DFT results

r2SCAN+SOC predicts that the (110) surface of PtAg (P4/nmm) (3.9 Å film) has a work function φ of 5.0 eV.
r2SCAN+SOC gives the Sr_Hf defect in Hf₂Ge (I4/mcm) (1 out of 16) a D(E) averaged from about 0.4 eV below to about 0.4 eV above E_F of 0.541 states/eV per atom.
DFT (PBEsol) predicts that Sr₃In₂Sn₂ (Immm) has a formation energy of -0.6 eV/atom.
DFT (PBEsol) gives Cr₄NiGaS₈ (F4̄3m) a D(E) averaged from about 0.4 eV below to about 0.4 eV above E_F of 0.440 states/eV per atom, a spin polarization near E_F of 57.56 % and a highest spin moment of any atom of 2.588 μ_B.
r2SCAN+rVV10 gives a sheet of Ge2SnF8 (C2/m) (3 layers) a reciprocal of the direction-averaged inverse hole effective mass of 2.322 m_0.
WC gives Be₂Zn₅Hg₃Te₁₀ (Pm) (remark: doubtful: it includes the strain energy of another functional's geometry) a formation energy of -0.3 eV/atom.
OFR2 gives Zr₁₂AgAl₃ (P4/mmm) a D(E) averaged from about 0.4 eV below to about 0.4 eV above E_F of 0.945 states/eV per atom.
DFT (PBEsol) predicts that the (110) surface of MgSc2Fe (P4/mmm) (6.6 Å film) has a D(E) averaged from about 0.2 eV below to about 0.2 eV above E_F of 1.320 states/eV per atom.
DFT (r2SCAN) predicts that the NbNiCuAl (110) surface (F4̄3m) (10.6 Å thick film) has a work function φ of 4.7 eV.
hybrid DFT (HSE06) gives Sn2TiPtS4Te4 (Cm) a D(E) averaged from about 0.4 eV below to about 0.4 eV above E_F of 0.186 states/eV per atom.
DFT (PBEsol) predicts that the Va_Ta⁰ defect in TaNbW₄Mo₂ (P4̄m2) (32 atoms per supercell) has a D(E) averaged from about 0.4 eV below to about 0.4 eV above E_F of 0.595 states/eV per atom.
PBEsol+D3(BJ) predicts that AgBC4N4 (P-43m) (remark: doubtful) has a reciprocal of the direction-averaged inverse hole effective mass of 5.194 m_0.
hybrid DFT (HSE06) gives Mg₂Y₄MnCrB₂ (I4/mmm) (remark: doubtful: the cell and its end members may not have kept one structure) a mixing enthalpy with respect to P4/mmm MgY₂CrB and P4/mmm MgY₂MnB of -6.086 meV atom⁻¹.
hybrid DFT (HSE06) predicts that ZrTi₄Ir (C2/m) has a theoretical VBM–CBM gap of 0.0 eV.
DFT (PBEsol) predicts that the Va_Co⁰ defect (next to 6 Co, 2 Ru and 4 Ta) in Ta₂Ru₃Co₃ (P4mm) (32 atoms per supercell) has a D(E) averaged from about 0.4 eV below to about 0.4 eV above E_F of 1.141 states/eV per atom.
HISS+SOC predicts that a (110)-oriented film of MgSbSe₂Br (about 11 Å thick, orientation given in the ordered crystal's axes, with iodine in place of the outermost bromine) has a theoretical direct band gap of 2.540 eV.